Calculated properties

When the dissociation of SiH3OO into SiH3O and O in the gas phase (parent molecule: silylperoxyl radical) is calculated with B2GP-PLYP-D3(BJ)//ωB97X-D3(BJ) (remark: not checked against measurements), the bond dissociation energy (BDE) at 0 K is 2.52 eV.
When an F atom (bonded to C, and to Al of the surface) of intact adsorbed octafluorocyclobutane on bare alpha-Al2O3 (0001) (surface concentration Γ = 0.73 nm⁻²) is calculated with r2SCAN ΔSCF on r2SCAN+rVV10 geometries (remark: its lab check passed, but had no case like this; less sure, as electrons probably drifted into a level that the hole pulls down), the binding energy E_b of the fluorine 1s level with respect to the vacuum level of the surface without adsorbates (calibrated to one measured line) is 694.94 eV.